First-principles data

HSE06 + spin-orbit coupling predicts that holes in orthorhombic CaBr₂ has a max. power factor/τ (T = 300 K) of 5.6 ×10¹⁰ W/(m K² s), a max. power factor/τ (T = 600 K) of 18 ×10¹⁰ W/(m K² s) and a max. power factor/τ (T = 900 K) of 27 ×10¹⁰ W/(m K² s). r²SCAN + spin-orbit coupling predicts that holes in CaAg₆F₈ (space group R3̄, No. 148) (remark: The undoped crystal's own electrons and holes change the coefficient by 10 μV/K or more up to 10¹⁸ per cm³ at 600 K and up to 10¹⁹ at 900 K, and the second set's often at heavier doping and lower temperature too. Those values, of which some even have their sign reversed, hang on the gap, and on giving electrons and holes the same relaxation time. r2SCAN usually makes a gap too narrow. HSE06 gives these bands a gap of 2.36 eV; The holes are so heavy that they may hop rather than move in bands, which the calculation assumes) has a max. power factor/τ (T = 300 K) of 3.7 ×10¹⁰ W/(m K² s), a max. power factor/τ (T = 600 K) of 3.2 ×10¹⁰ W/(m K² s) and a max. power factor/τ (T = 900 K) of 2.9 ×10¹⁰ W/(m K² s). HSE06 + spin-orbit coupling predicts that holes in GeB₄O₇ (space group Pmn2₁, No. 31) has a maximum PF/τ at 300 K with a Seebeck coefficient of at least 100 μV/K in magnitude of 7.2 ×10¹⁰ W/(m K² s). r²SCAN + spin-orbit coupling gives holes in Zr₂TiNi₄Sb₄ (space group I4̄2m, No. 121) (remark: The undoped crystal's own electrons and holes change the coefficient by 10 μV/K or more up to 10¹⁸ per cm³ at 600 K and up to 10¹⁹ at 900 K, and the second set's often at heavier doping and lower temperature too. Those values, of which some even have their sign reversed, hang on the gap, and on giving electrons and holes the same relaxation time. HSE06 gives these bands a gap of 0.69 eV) a max. power factor/τ (T = 300 K) of 11 ×10¹⁰ W/(m K² s), a max. power factor/τ (T = 600 K) of 30 ×10¹⁰ W/(m K² s) and a max. power factor/τ (T = 900 K) of 44 ×10¹⁰ W/(m K² s).